Ni incorporated on the Pt sublattice (site 3 of 4) in AuPd2Pt9 in P4/mmm (substitution level 1/36) was studied in r2SCAN meta-GGA, where its lattice parameter along the a axis equals 3.948 angstrom, its length of lattice vector c equals 11.79 angstrom, its ⟨d⟩ from the doped site to its 12 NNs equals 2.736 angstrom and its volume change per atom equals -0.424 %.
Within DFT (PBEsol), a neutral Ti vacancy in C4Ta2TiW in Cmmm (32-site supercell) is found to have a near-Fermi-level density of states (DOS, window half-width ≈ 0.4 eV) of 0.328 states/eV per atom.
The (110) surface plane of Pt2RuSc3 in P4/mmm (film thickness 7.0 Å) was studied in r2SCAN meta-GGA, where its surface energy per unit area equals 1.7 J m⁻².
Within r2SCAN meta-GGA, Ga incorporated on the Si sublattice (4-fold site) in Ce2Si7 in Cmmm (substitution level 1/28) is found to have an energy of substitution of 0.0 eV.
CGeSi5Sn in I-4 was studied in HSE06 hybrid DFT, where its enthalpy of mixing ΔH_mix from the I-4 end members Ge2Si5C and Sn2Si5C equals -16.75 meV atom⁻¹.
Within DFT (PBEsol), the (001) surface plane of Mn4P2U in P4_2/mnm (film thickness 3.6 Å) (remark: doubtful) is found to have a mean nearest-neighbor separation of 2.287 angstrom, a film thickness measured between the outermost atomic centers of 2.621 angstrom and a shortest interatomic distance d_min of 2.237 angstrom.
Within SevenNet-l3i5 (machine-learned potential), the (11-20) surface plane of Ge3Se3SnTe in R3m (film thickness 8.1 Å) is found to have a surface energy per unit area of 0.2 J m⁻².
A neutral H interstitial in Pd3Pt in I4/mmm (32-atom cell, Pd-rich growth conditions) was studied in r²SCAN+SOC (remark: doubtful: it includes the strain energy of another functional's geometry), where its defect formation energy equals 0.1 eV.
Cu6Pd in P4/mmm was studied in DFT (PBEsol), where its V/N equals 13 A^3/atom.
Within HSE06 hybrid DFT, Pd incorporated on the Cu sublattice in Cu3Sn in P6_3/mmc (substitution level 1/18) (remark: doubtful) is found to have an energy of substitution of -1.0 eV.
Within HSE06 hybrid DFT, Cd substituting for Ag in Zr2AgIn in P4/mmm (1 in 8) is found to have a near-Fermi-level density of states (DOS, window half-width ≈ 0.4 eV) of 0.660 states/eV per atom.
Within PET-OMat-S (machine-learned potential), the (100) surface plane of Al2Ti in Pmmn (film thickness 6.2 Å) is found to have a surface energy per unit area of 1.4 J m⁻².
The (010) surface plane of GeLa3Pd3 in Imm2 (film thickness 6.5 Å) was studied in r²SCAN+SOC, where its WF equals 3.1 eV.
C2TeY4 in R-3m was studied in HSE06 hybrid DFT, where its calculated band gap equals 0.0 eV.
Within r2SCAN meta-GGA, the (11-20) surface plane of CaSSeY in R3m (film thickness 5.9 Å) is found to have a surface energy per unit area of 1.0 J m⁻².
AuNb2 in Fmmm was studied in HSE12, where its calculated band gap equals 0.0 eV.
Ag3InZn3 in P6_3/m was studied in r2SCAN meta-GGA, where its ΔE_f equals 0.0 eV/atom.
Within DFT-LDA, the (010) surface plane of AlAs2Ga2P in Imm2 (film thickness 5.9 Å) is found to have an ionisation energy of 5.6 eV.
Within HSE06 hybrid DFT, FeTi4Zn in P4/mmm is found to have a near-Fermi-level density of states (DOS, window half-width ≈ 0.2 eV) of 0.452 states/eV per atom.
The (100) surface plane of AuNb8 in I4/mmm (film thickness 19.3 Å) was studied in r2SCAN meta-GGA, where its surface energy per unit area equals 2.9 J m⁻².
Within r²SCAN-L, the (110) surface plane of In2Ir3V in P4/mmm (film thickness 8.2 Å) (remark: doubtful: it includes the strain energy of another functional's geometry) is found to have a surface energy per unit area of 1.5 J m⁻².
Within PBEsol+DMFT, Ca3Cu2O4Br2 in I4/mmm is found to have a long-time d-shell moment in the paramagnet (maximum over sites) of 0.474 μ_B, a largest instantaneous d-electron local moment of 0.858 μ_B and a quasiparticle mass enhancement 1/Z of 4.380.
The (101) surface plane of Ga2Sc2Zr in P4/mbm (film thickness 12.3 Å) was studied in r2SCAN meta-GGA, where its WF equals 3.4 eV.
Within rVV10, B7N4P3 in Cm is found to have a lowest optical phonon frequency at Γ (imaginary shown as negative) of 43.58 cm-1.